Calculated properties

trigonal Bi6Au11ReSb12Te6 [No. 147], (10-10)-oriented surface | DFT (r2SCAN) | specific surface energy 0.5 J/m²